DFT results

orthorhombic Ba4PdCu3 in No. 25 by r2SCAN meta-GGA → states at the Fermi level 0.75 per eV per atom
monoclinic BaTeF in No. 12 by r2SCAN+rVV10 → energy above hull 30 meV/atom, cohesive energy 4.68 eV/atom, density 5.70 g/cm³, formation energy with spin-orbit coupling -2.801 eV/atom